DFT results

1. VCrP (P-31m): PBEsol E_f -0.26 eV per atom
2. CuPTe₃ (Cmc2₁): LDA E_f 0.14 eV per atom
3. Ga₅N₂P₂Sb (R3m): SevenNet-0 (machine-learned potential) E_f -0.09 eV per atom
4. Pd₂RuMg₃Ge₃ (P-62m): PBEsol E_f -0.49 eV per atom
5. RuCoFeGe (P3m1), ordered P3m1 structure with 67% unlike-atom pairs: r2SCAN E_f -0.21 eV per atom
6. Mo₂W₄Nb (Cm): SevenNet-0 (machine-learned potential) E_f -0.10 eV per atom
7. WMoO₆ (P4mm): AM05 (remark: doubtful: it includes the strain energy of another functional's geometry) E_f -2.02 eV per atom
8. Mg3Cu3As4 (P-43m): r2SCAN E_f -0.23 eV per atom